Calculated properties

Formula  Symmetry  Case  Functional  Result
RuCo2Ni  P-6m2  (11-20) surface, 6.4 Å film  GGA-PBEsol  magnetic moment 1.02 μB per atom
PtNi6Zn2  C2/m, monoclinic  (100) face, 7.6 Å thick film  r²SCAN  vacuum work function 4.26 eV